At the PBEsol level, ilmenite nickel titanate shows a theoretical E_g of 1.0 eV.
When Bi2MoO6 (orthorhombic Aurivillius, Pca21) is measured, the optical gap is 2.7 eV (approximate). According to PBE+D3, Bi₂MoO₆ (P2₁/c, No. 14) (remark: D3 may have made this false) has a theoretical E_g of 2.3 eV.